Calculated properties

Crystal, Symmetry, Case, Theory, Remark, Quadrupole coupling eQVzz/h of ⁹¹Zr [MHz]
monoclinic zirconium dioxide, "P2₁/c, no. 14", "Fe_Zr, charge 0, spin 2, about C1 symmetry, nucleus: Zr with 7 O at 2.04 to 2.27 Å, 3.15 Å from the atom with the most spin", r2SCAN on HSE06 geometries, not checked against measurements; the ground state is unsure, -21.8